With r2SCAN+rVV10, we obtain for Cu2CoSe3 [Pc] a magnetic moment of 0.0 μB per atom.